Crystal, Space group, System, Method, Remark, Result
RhY₃, Pnma, dilute Sc impurity, r²SCAN, it replaces Y, heat of solution at saturation 0.16 eV; change of volume -6.4 Å³ per solute atom
Ni₄YAs₂, P4₂/mnm, dilute Al impurity, r²SCAN, it replaces Ni, heat of solution at saturation 1.38 eV; change of volume 5.3 Å³ per solute atom
Mg₂BaGe₂, I4/mmm, dilute Ca impurity, r²SCAN, it replaces Ba, heat of solution at saturation 0.46 eV; change of volume -12.1 Å³ per solute atom
χ-Co₃W, -, dilute Ag impurity, r²SCAN, it replaces Co, heat of solution at saturation 1.96 eV; change of volume 7.0 Å³ per solute atom
Ru₃Ta, P-6m2, dilute Cu impurity, r²SCAN, it replaces Ta, heat of solution at saturation -1.34 eV; change of volume -6.6 Å³ per solute atom
FeB-type titanium monoboride, -, dilute Co impurity, r²SCAN, it replaces B, heat of solution at saturation 1.86 eV; change of volume 7.1 Å³ per solute atom
rock-salt VN, Fm-3m, dilute P solute, r²SCAN, it replaces V, heat of solution at saturation 2.47 eV; change of volume -1.6 Å³ per solute atom
Sn3Ge, P-4m2, dilute Ga solute, r²SCAN, it replaces Ge, heat of solution at saturation -0.12 eV; change of volume -1.4 Å³ per solute atom
L10 iron platinum, -, dilute Si impurity, r²SCAN, it replaces Fe, heat of solution at saturation 0.19 eV; change of volume 0.6 Å³ per solute atom
ReTi, Pm-3m, dilute Cr impurity, r²SCAN, it replaces Re, heat of solution at saturation 0.14 eV; change of volume 1.0 Å³ per solute atom; solute moment 2.8 μB
Nb₃Se₄, P6₃/m, dilute Si impurity, r²SCAN, it replaces Se, heat of solution at saturation 1.40 eV; change of volume -3.1 Å³ per solute atom
Nb₃B₃C, Cmcm, dilute Cu impurity, r²SCAN, it replaces B, heat of solution at saturation 1.45 eV; change of volume 8.2 Å³ per solute atom
ordered Hf₀.₁₂₅Ti₀.₈₇₅N, Fm-3m, dilute Si impurity, r²SCAN, it replaces Hf, heat of solution at saturation 2.11 eV; change of volume -7.3 Å³ per solute atom
hexagonal GaPtMn, P6₃/mmc, dilute Zr impurity, r²SCAN, it replaces Mn, heat of solution at saturation 0.53 eV; change of volume 7.4 Å³ per solute atom
C54 TiGe2, Fddd, dilute In solute, r²SCAN, it replaces Ge, heat of solution at saturation 0.77 eV; change of volume 8.4 Å³ per solute atom
D03 AlCu₃, -, dilute Bi impurity, r²SCAN, it replaces Al, heat of solution at saturation 2.01 eV; change of volume 14.3 Å³ per solute atom
tetragonal tungsten monoboride, -, dilute Rh impurity, r²SCAN, it replaces W, heat of solution at saturation 0.98 eV; change of volume -0.3 Å³ per solute atom
ZrCu4Ag, F-43m, dilute Sb solute, r²SCAN, it replaces Ag, heat of solution at saturation 0.71 eV; change of volume 4.8 Å³ per solute atom
Al₇Co₂Mn₂, C2/m, dilute Si impurity, r²SCAN, it replaces Al, heat of solution at saturation 0.11 eV; change of volume -3.9 Å³ per solute atom; solute moment 0.1 μB
L12 scandium trialuminide, Pm-3m, dilute Mn impurity, r²SCAN, it replaces Sc, heat of solution at saturation 0.35 eV; change of volume -6.5 Å³ per solute atom; solute moment 3.6 μB
Y₃Ge₄, Cmcm, dilute As impurity, r²SCAN, it replaces Ge, heat of solution at saturation 0.64 eV; change of volume 0.1 Å³ per solute atom
L10 MnIr, P4/mmm, dilute Cu solute, r²SCAN, it replaces Ir, heat of solution at saturation 0.02 eV; change of volume -0.2 Å³ per solute atom
CuZrSiAs, P4/nmm, dilute Bi impurity, r²SCAN, it replaces Si, heat of solution at saturation 1.76 eV; change of volume 13.6 Å³ per solute atom
Sn₂CuSr, Cmcm, dilute Ru impurity, r²SCAN, it replaces Cu, heat of solution at saturation 0.24 eV; change of volume 0.9 Å³ per solute atom
tetragonal perovskite SRO, I4/mcm, dilute Mn impurity, r²SCAN, it replaces Ru, heat of solution at saturation 0.14 eV; change of volume -1.6 Å³ per solute atom; solute moment 3.1 μB
τ-boride Ni₂₁Ta₂B₆, -, dilute Cu impurity, r²SCAN, it replaces Ni, heat of solution at saturation -0.02 eV; change of volume 1.0 Å³ per solute atom
Pu2C3-type yttrium sesquicarbide, -, dilute Si impurity, r²SCAN, it replaces C, heat of solution at saturation 2.07 eV; change of volume 13.2 Å³ per solute atom; strongest binding with a neighbouring vacancy 2.57 eV
AlB2-type TaB2, P6/mmm, dilute Zn solute, r²SCAN, it replaces Ta, heat of solution at saturation 1.30 eV; change of volume -0.3 Å³ per solute atom; strongest binding with a neighbouring vacancy 0.05 eV
epsilon-tantalum nitride, P-62m, dilute point defect Nb_{Ta}, r²SCAN, -, heat of solution at saturation 0.01 eV; change of volume 0.1 Å³ per solute atom
Ti6Sn2O, P-3m1, dilute Ag solute, r²SCAN, it replaces Sn, heat of solution at saturation 0.46 eV; change of volume -3.3 Å³ per solute atom
Rh₃La₄, I-43d, dilute Sn impurity, r²SCAN, it replaces Rh, heat of solution at saturation 0.87 eV; change of volume 17.1 Å³ per solute atom
V₈N, P4₂/mnm, dilute In impurity, r²SCAN, it replaces V, heat of solution at saturation 0.81 eV; change of volume 6.8 Å³ per solute atom